hybrid DFT (HSE06) gives KIOF4 (P1) a calculated band-gap energy of 6.60 eV.
DFT (r2SCAN) predicts that Cs2CuFeCl6 (Imm2) has a site magnetic moment (max.) of 3.85 μ_B, a magnetisation μ_0M of 0.00 T and an energy of the lowest non-ferromagnetic order relative to the ferromagnetic state of -18 meV per magnetic atom.
DFT-PBE predicts that Li3Si (Cm, #8) has a density of 1.27 g cm⁻³, a cohesive energy per atom of 2.56 eV per atom and a Fermi-level density of states of 0.22 per eV per atom.
r2SCAN+rVV10 gives CsMgScSe2S (Cmcm, #63) a mean atomic volume of 27.5 Å³ per atom.
DFT (r2SCAN) gives Mn3FeGaS6 (C2, #5) a mean atomic volume of 21.4 Å³ per atom.
hybrid DFT (HSE06) gives Ba2AsCl (Pnma) a calculated E_g^dir of 1.68 eV.
hybrid DFT (HSE06) gives BaMgZnP2 (P3m1, #156) a mean atomic volume of 23.6 Å³ per atom.
r2SCAN+U gives MnAlO3 (P-1, #2) a density of 4.58 g cm⁻³ and an E_hull (compound itself excluded from the hull) of 41 meV per atom.
r2SCAN+U gives Li2CoInO4 (P4_122, #91) a net magnetic moment μ of 0.00 μ_B/atom.
r2SCAN+rVV10 gives YRh(BO3)2 (R-3) a ΔH_f of -2.58 eV per atom.
DFT (r2SCAN) predicts that VMo9 (P4/m, #83) has a net magnetic moment μ of 0.00 μ_B/atom.
hybrid DFT (HSE06) gives AgCu2TaTe4 (P-42m) a calculated E_g^dir of 2.25 eV.
DFT (r2SCAN) gives U2V3P (P6_3/mmc, #194) a site magnetic moment (max.) of 1.21 μ_B, a magnetisation μ_0M of 0.00 T, an unsigned degree of spin polarisation at E_F of 0.0 % and an energy of the lowest non-ferromagnetic order relative to the ferromagnetic state of -14 meV per magnetic atom.
DFT (r2SCAN) gives Lu3BC3 (Cmcm, #63) a net magnetic moment μ of 0.00 μ_B/atom.
DD-r2SCANH with spin-orbit coupling gives TeS2 (C2, #5) a calculated band-gap energy of 1.82 eV.
r2SCAN+rVV10 predicts that Mn2IBrCl2 (R3m, #160) has a calculated band-gap energy of 1.70 eV.